Computed values

| Formula | Space group | Functional | Result |
|---|---|---|---|
| ZrIr4Ga3 | P4/mmm, #123 | DFT (r2SCAN) | field gradient Vzz (Zr) -4.21 ×10²¹ V/m²; field gradient's asymmetry (Zr) 0.00; quadrupole coupling size (Zr) 17.9 MHz; highest NQR line (Zr) 5.37 MHz |
| RbRaVS4 | P21/m, #11 | r2SCAN+rVV10 | field gradient Vzz (Rb) -1.64 ×10²¹ V/m²; field gradient's asymmetry (Rb) 0.22; quadrupole coupling size (Rb) 5.28 MHz; highest NQR line (Rb) 2.66 MHz; field gradient Vzz (Ra) -13.9 ×10²¹ V/m²; field gradient's asymmetry (Ra) 0.77 |
| Ca2IrGa12 | P4/mmm, #123 | DFT (r2SCAN) | field gradient Vzz (Ca) 1.22 ×10²¹ V/m²; field gradient's asymmetry (Ca) 0.00; quadrupole coupling size (Ca) 1.21 MHz; highest NQR line (Ca) 0.258 MHz |
| Ho4CoCd | F-43m | DFT (r2SCAN) | field gradient Vzz (Co) 6.07 ×10²¹ V/m²; field gradient's asymmetry (Co) 0.00; quadrupole coupling size (Co) 61.7 MHz; highest NQR line (Co) 13.2 MHz; field gradient Vzz (Cd) 0.42 ×10²¹ V/m²; field gradient's asymmetry (Cd) 0.00 |
| YTe2Se | Cmcm, #63 | r2SCAN+rVV10 | field gradient Vzz (Y) -3.18 ×10²¹ V/m²; field gradient's asymmetry (Y) 0.01; field gradient Vzz (Se) -7.90 ×10²¹ V/m²; field gradient's asymmetry (Se) 0.22 |
| In5Se5Cl | P21/m | r2SCAN+rVV10 | field gradient Vzz (Cl) -5.38 ×10²¹ V/m²; field gradient's asymmetry (Cl) 0.44; quadrupole coupling size (Cl) 10.6 MHz; highest NQR line (Cl) 5.47 MHz |
| Cu6IrO8Cl | Fm-3m | r2SCAN+U | field gradient Vzz (Cu) -8.04 ×10²¹ V/m²; field gradient's asymmetry (Cu) 0.63; quadrupole coupling size (Cu) 42.8 MHz; highest NQR line (Cu) 22.8 MHz; field gradient Vzz (O) 5.77 ×10²¹ V/m²; field gradient's asymmetry (O) 0.23 |
| Pd9PtZn2 | P4/mmm, #123 | DFT (r2SCAN) | field gradient Vzz (Zn) -0.08 ×10²¹ V/m²; field gradient's asymmetry (Zn) 0.00; quadrupole coupling size (Zn) 0.233 MHz; highest NQR line (Zn) 0.070 MHz |
| SrIr2As2 | I4/mmm, #139 | DFT (r2SCAN) | field gradient Vzz (Sr) -2.30 ×10²¹ V/m²; field gradient's asymmetry (Sr) 0.00; quadrupole coupling size (Sr) 17.0 MHz; highest NQR line (Sr) 2.83 MHz; field gradient Vzz (As) -5.44 ×10²¹ V/m²; field gradient's asymmetry (As) 0.00 |
| ScZr3P4 | P2/c, #13 | DFT (r2SCAN) | field gradient Vzz (Sc) -0.24 ×10²¹ V/m²; field gradient's asymmetry (Sc) 0.20; quadrupole coupling size (Sc) 1.28 MHz; highest NQR line (Sc) 0.272 MHz |
| Co(HSeO3)2·2H2O | P21/c, #14 | r2SCAN+U+rVV10 | field gradient Vzz (Co) -9.48 ×10²¹ V/m²; field gradient's asymmetry (Co) 0.68; quadrupole coupling size (Co) 96.3 MHz; highest NQR line (Co) 19.6 MHz; field gradient Vzz (Se) -37.0 ×10²¹ V/m²; field gradient's asymmetry (Se) 0.35 |
| delafossite AgCrO2 | R-3m, #166 | r2SCAN+U | field gradient Vzz (O) 3.65 ×10²¹ V/m²; field gradient's asymmetry (O) 0.00; quadrupole coupling size (O) 2.26 MHz; highest NQR line (O) 0.678 MHz |
| BaHfRuO6 | P312 | DFT (r2SCAN) | field gradient Vzz (O) 6.73 ×10²¹ V/m²; field gradient's asymmetry (O) 0.52; quadrupole coupling size (O) 4.17 MHz; highest NQR line (O) 1.19 MHz |
| CaSc2Pt2 | I4/mmm, #139 | DFT (r2SCAN) | field gradient Vzz (Ca) 1.08 ×10²¹ V/m²; field gradient's asymmetry (Ca) 0.00; quadrupole coupling size (Ca) 1.06 MHz; highest NQR line (Ca) 0.228 MHz; field gradient Vzz (Sc) 1.79 ×10²¹ V/m²; field gradient's asymmetry (Sc) 0.00 |
| Sr2Al2Ge2P | C2/m, #12 | DFT (r2SCAN) | field gradient Vzz (P) 5.75 ×10²¹ V/m²; field gradient's asymmetry (P) 0.05 |
| MnCoAs2 | P-3m1, #164 | DFT (r2SCAN) | field gradient Vzz (Mn) -4.56 ×10²¹ V/m²; field gradient's asymmetry (Mn) 0.00; quadrupole coupling size (Mn) 36.4 MHz; highest NQR line (Mn) 10.9 MHz; field gradient Vzz (Co) 1.58 ×10²¹ V/m²; field gradient's asymmetry (Co) 0.00 |
| SrTiAsF | P4/nmm | DFT (r2SCAN) | field gradient Vzz (Sr) -0.54 ×10²¹ V/m²; field gradient's asymmetry (Sr) 0.00; quadrupole coupling size (Sr) 4.00 MHz; highest NQR line (Sr) 0.667 MHz; field gradient Vzz (Ti) 0.34 ×10²¹ V/m²; field gradient's asymmetry (Ti) 0.00 |
| C9H12N4O | P-1, #2 | r2SCAN+rVV10 | field gradient Vzz (O) -11.9 ×10²¹ V/m²; field gradient's asymmetry (O) 0.88; quadrupole coupling size (O) 7.35 MHz; highest NQR line (O) 1.98 MHz |
| CaIrZnGa | Amm2, #38 | DFT (r2SCAN) | field gradient Vzz (Zn) 4.46 ×10²¹ V/m²; field gradient's asymmetry (Zn) 0.27; quadrupole coupling size (Zn) 13.1 MHz; highest NQR line (Zn) 3.89 MHz; field gradient Vzz (Ga) 6.77 ×10²¹ V/m²; field gradient's asymmetry (Ga) 0.57 |
| BaLaMg2 | Pmm2, #25 | DFT (r2SCAN) | field gradient Vzz (Ba) 7.49 ×10²¹ V/m²; field gradient's asymmetry (Ba) 0.45; quadrupole coupling size (Ba) 42.8 MHz; highest NQR line (Ba) 22.1 MHz; field gradient Vzz (La) 1.67 ×10²¹ V/m²; field gradient's asymmetry (La) 0.54 |
| Ni2SbSe3 | R-3m, #166 | r2SCAN+rVV10 | field gradient Vzz (Sb) -3.42 ×10²¹ V/m²; field gradient's asymmetry (Sb) 0.00; quadrupole coupling size (Sb) 44.9 MHz; highest NQR line (Sb) 13.5 MHz; field gradient Vzz (Se) 4.86 ×10²¹ V/m²; field gradient's asymmetry (Se) 0.57 |
| Fe2Pd3Pt2 | C2/m, #12 | DFT (r2SCAN) | field gradient Vzz (Fe) -1.83 ×10²¹ V/m²; field gradient's asymmetry (Fe) 0.66 |
| Ce2CuS4 | P21/m | DFT (r2SCAN) | field gradient Vzz (Cu) 3.68 ×10²¹ V/m²; field gradient's asymmetry (Cu) 0.85; quadrupole coupling size (Cu) 19.6 MHz; highest NQR line (Cu) 10.9 MHz |
| AgScTe2 | R-3m | r2SCAN+rVV10 | field gradient Vzz (Te) 0.70 ×10²¹ V/m²; field gradient's asymmetry (Te) 0.00 |